Simulation summary

Within r²SCAN+rVV10, the (112) surface of K$_2$Te$_3$ (potassium tritelluride) (space group Cmc2$_1$) is found to have a surface energy of 0.31 J/m2.
Within r2SCAN meta-GGA, the (101) surface of Pt$_3$YSi (space group P4mm) is found to have a surface energy of 1.65 J/m2.
The (102) surface of SnIn$_3$RhBa (space group Pmma) was studied in r2SCAN meta-GGA, where its surface energy equals 0.69 J/m2.
Within r²SCAN+rVV10, the (11$\bar{2}$0) surface of ZrY$_3$O$_6$ (space group R$\bar{3}$) is found to have a surface energy of 1.29 J/m2.
Within r2SCAN meta-GGA, the (010) surface of Al$_3$Fe$_3$Tc$_2$ (space group Immm) is found to have a surface energy of 1.99 J/m2.
Within r2SCAN meta-GGA, the (041) surface of Sn$_3$CoMn$_2$ (space group Cmmm) is found to have a surface energy of 1.00 J/m2.
Within DFT (PBEsol), the (0001) surface of CdAuLa (space group P$\bar{6}$2m) is found to have a surface energy of 1.08 J/m2.
Within r2SCAN meta-GGA, the (112) surface of LaCoGe3 (space group I4mm) (no spin) is found to have a surface energy of 1.09 J/m2.
Within r2SCAN meta-GGA, the (110) surface of Na$_2$CrO$_4$ (sodium chromate) (space group Cmcm) (NSP calculation) is found to have a surface energy of 0.38 J/m2.
Within r2SCAN meta-GGA, the (001) surface of Ga$_3$Fe$_2$Mn$_4$ (space group C2/m) is found to have a surface energy of 1.67 J/m2.
The (101) surface of Rh$_7$Sr$_2$P$_6$ (space group P$\bar{4}$2$_1$m) was studied in r2SCAN meta-GGA, where its surface energy equals 1.27 J/m2.
The (021) surface of Ba3Ag3Zn (space group Cmcm) was studied in r2SCAN meta-GGA, where its surface energy equals 0.43 J/m2.